Calculated properties

Compound & Case & Theory & net atomic charge from Bader analysis for one N atom 5.7 Å from the center of the defect [e] \\
\hline
2H-aluminum nitride & substitutional Ge on the Al site complexed with substitutional Hf on the Al site, charge 0 & DFT-r2SCAN & -2.40 \\